Simulation summary

1. Sr2RuGa [R3m], -0.75% biaxial strain in the (0001) plane: r2SCAN density of states within about 0.2 eV of the Fermi level 0.758 states/eV per atom, mean Fermi velocity 4.020 10⁵ m/s, energy relative to the unstrained cell 1.139 meV/atom, mean in-plane stress, positive in tension -0.874 GPa
2. orthorhombic Ti₃Nb₂Zn [Cmmm]: WC density of states within about 0.2 eV of the Fermi level 1.333 states/eV per atom
3. TiTaPtAl5 [P4/mmm]: HSE06 density of states within about 0.2 eV of the Fermi level 0.508 states/eV per atom
4. Sc3Co [P63/mmc], on the lattice of Sc3Sn: HSE06 (remark: doubtful: the cells may be in different spin or electronic states, so their differences needn't come from the stated change) density of states within about 0.2 eV of the Fermi level 0.845 states/eV per atom
5. rhombohedral CaPdCuGa [R3m]: WC density of states within about 0.2 eV of the Fermi level 0.453 states/eV per atom, mean Fermi velocity 7.453 10⁵ m/s
6. tetragonal Sc₂SbTe [P4/mmm]: HISS density of states within about 0.2 eV of the Fermi level 0.364 states/eV per atom, mean Fermi velocity 6.952 10⁵ m/s
7. tetragonal Mg₃ZrIr₄ [P4/mmm], using the Mg₃TaIr₄ cell parameters: PBEsol+SOC density of states within about 0.2 eV of the Fermi level 0.387 states/eV per atom
8. rhombohedral CoPdNi₂ [R3m]: LDA density of states within about 0.2 eV of the Fermi level 1.347 states/eV per atom, mean Fermi velocity 2.640 10⁵ m/s, spin polarisation near the Fermi level -70.94 %, largest spin moment on one atom 1.738 μB
9. tetragonal CrRh₄ [I4/m], +0.5% [100] uniaxial strain: r2SCAN density of states within about 0.2 eV of the Fermi level 0.955 states/eV per atom, spin polarisation near the Fermi level 24.26 %, largest spin moment on one atom 2.862 μB, energy relative to the unstrained cell 0.314 meV/atom, uniaxial stress, positive in tension 1.465 GPa
10. TiNbNi [Ima2]: LDA density of states within about 0.2 eV of the Fermi level 1.091 states/eV per atom
11. rhombohedral Mg₃TaRh₄ [R3̄m]: SCAN density of states within about 0.2 eV of the Fermi level 0.296 states/eV per atom
12. cubic HfFe₅ [F4̄3m], external pressure of 5 GPa: r²SCAN+rVV10 density of states within about 0.2 eV of the Fermi level 0.371 states/eV per atom, spin polarisation near the Fermi level -31.43 %, largest spin moment on one atom 3.018 μB
13. tetragonal ZrVPb [I4/mmm]: r²SCAN+SOC density of states within about 0.2 eV of the Fermi level 0.597 states/eV per atom
14. Sc3C2 [P-3m1]: HSE06 density of states within about 0.2 eV of the Fermi level 0.239 states/eV per atom
15. rhombohedral Sc₃C [R3̄c]: AM05 density of states within about 0.2 eV of the Fermi level 1.420 states/eV per atom
16. tetragonal MgHfCu₂ [P4/mmm]: PBEsol+SOC density of states within about 0.2 eV of the Fermi level 0.675 states/eV per atom
17. orthorhombic FeNi₅ [Cmmm], using the PdNi₅ cell parameters: LDA density of states within about 0.2 eV of the Fermi level 1.087 states/eV per atom, spin polarisation near the Fermi level -68.29 %, largest spin moment on one atom 2.792 μB
18. orthorhombic SrCaAu₂Zn [Imm2], uniaxial strain ∥ [001]: +2%, transverse dimensions constant: PBEsol density of states within about 0.2 eV of the Fermi level 0.460 states/eV per atom, energy relative to the unstrained cell 2.381 meV/atom, uniaxial stress, positive in tension 1.542 GPa
19. tetragonal TiPd₂ [I4/mmm], +1% [100] uniaxial strain: LAK density of states within about 0.2 eV of the Fermi level 0.584 states/eV per atom, mean Fermi velocity 3.301 10⁵ m/s, uniaxial stress, positive in tension -1.722 GPa
20. cubic MgNiCuSn [F4̄3m]: PBEsol density of states within about 0.2 eV of the Fermi level 0.293 states/eV per atom, mean Fermi velocity 8.999 10⁵ m/s, shear modulus (Hill average) 42.34 GPa, Young's modulus (Hill average) 112.8 GPa, elastic constant C11 134.6 GPa, elastic constant C12 100.2 GPa
21. monoclinic Ag₂CuSn [P2/m], using the Ag₂CuAl cell parameters: BEEF-vdW density of states within about 0.2 eV of the Fermi level 0.306 states/eV per atom, mean Fermi velocity 10.01 10⁵ m/s
22. rhombohedral Ti₂GeN [R3̄m]: PBEsol (remark: doubtful: the average over energy may be far from the value at the Fermi level itself, and can even change the other way) density of states within about 0.2 eV of the Fermi level 0.620 states/eV per atom
23. orthorhombic NbInPb [Cmcm], using the NbInSn cell parameters: r²SCAN+SOC density of states within about 0.2 eV of the Fermi level 0.339 states/eV per atom
24. CaRhAg [Imma]: HSE06 density of states within about 0.2 eV of the Fermi level 0.510 states/eV per atom